First-principles data

With HSE06 hybrid DFT, we obtain for Bi substituting for Pd in Pd3In [Pm-3m] (1 in 24) an average DOS within approximately ±0.4 eV of the Fermi level of 0.282 states/eV per atom.
With HSE06 hybrid DFT, we obtain for the mercury zinc telluride Hg2ZnTe3 [Cc, no. 9] a calculated band-gap energy of 0.58 eV.
With r2SCAN meta-GGA, we obtain for As-site Al (Al_As) in Ta4C2SbAs [P-6m2, no. 187] (substitution level 1/4) a cell parameter a of 3.333 Å, a c-axis lattice parameter of 12.46 Å, an average distance from the dopant site to its 6 nearest neighbors of 2.702 Å and a relative variation of the volume per atom of 0.000 %.
Calculations on As-site C (C_As) in CuGeAsTe [R3m, no. 160] (substitution level 1/7) with r2SCAN meta-GGA yield an average DOS within approximately ±0.4 eV of the Fermi level of 0.286 states/eV per atom.
With DFT-LDA, we obtain for a neutral vacancy on the K sublattice (V_K) in potassium palladium hydride KPdH [Cmcm, no. 63] (36 atoms per supercell, pure elements as reference) (remark: doubtful: it includes the strain energy of another functional's geometry) a formation energy E_f of 2.65 eV.
With DFT (PBEsol), we obtain for Cu-site Pt (Pt_Cu) in lanthanum nickel copper arsenide La2Ni3CuAs4 [P-4m2, no. 115] (substitution level 1/4) an average DOS within approximately ±0.4 eV of the Fermi level of 0.401 states/eV per atom.
Calculations on the lithium barium zirconium sulfide Li2Ba2ZrS5 [C2/m, no. 12] with r2SCAN meta-GGA yield a formation energy per atom of -2.04 eV per atom.
Calculations on a neutral vacancy on the Ag sublattice (V_Ag) in intermetallic AgGa3Al [P6_3mc, no. 186] (40 atoms per supercell, pure elements as reference) with HSE06 hybrid DFT (remark: doubtful: it includes the strain energy of another functional's geometry) yield a formation energy E_f of 0.36 eV.
Calculations on the (001) surface plane of plutonium boride PuB12 [Fm-3m, no. 225] (11.1-Å-thick slab) with DFT-LDA yield an average DOS within approximately ±0.2 eV of the Fermi level of 0.355 states/eV per atom, a spin polarization near the Fermi level of 31.82 % and a largest local spin magnetic moment μ_spin of 4.547 Bohr magnetons.
Calculations on intermetallic Ta3W4 [I4/mmm, no. 139] with HSE06 hybrid DFT (remark: doubtful: it includes the strain energy of another functional's geometry) yield a formation energy per atom of -0.10 eV per atom.
With r2SCAN meta-GGA, we obtain for TaIr8 [I4/mmm] a formation energy per atom of -0.27 eV per atom.
With HSE06 hybrid DFT, we obtain for a neutral O vacancy in BaAu2O2 [I41/amd] (30-atom cell, from the pure elements) (remark: doubtful: it includes the strain energy of another functional's geometry) a formation energy E_f of 2.02 eV.
With r²SCAN+rVV10, we obtain for an orthorhombic perovskite CoNaF3(100) slab (11.2-Å-thick slab) (remark: not the ground state) a net spin moment of 0.60 μ_B/atom.
Calculations on Cu-site Ag (Ag_Cu) in infinite-layer CuSrO2 [P4/mmm, no. 123] (substitution level 1/8) with DFT (PBEsol) yield a substitution energy of 1.05 eV.
With MS-B86bl, we obtain for an intermetallic Pd5Au4Bi(110) slab [P4/mmm, no. 123] (9.5-Å-thick slab) (remark: doubtful: it includes the strain energy of another functional's geometry) a specific surface energy of 0.89 J m-2.
Calculations on a neutral vacancy on the S sublattice (V_S) (site 3 of 7) in magnesium cadmium zinc sulfide MgCd2Zn4S7 [Cm, no. 8] (28-atom host supercell) with HSE06 hybrid DFT yield a calculated width of the largest electronic gap close to E_F of 2.256 eV and a calculated gap between the highest occupied and lowest unoccupied levels of 2.256 eV.